Ir(hfac)(CO)2 adsorbed on Ir(211) precovered with 7.7 NH per nm², 1.82 nm² cell, hfac: hexafluoroacetylacetonate by rev-vdW-DF2 (remark: an adsorbed state may be short-lived; it may split as it lands) -> longest C-F bond length within the adsorbate 1.37 Å